RuNiEr (Imma); isotropic Eliashberg theory in r2SCAN; isotropic Migdal–Eliashberg critical temperature 0.6 K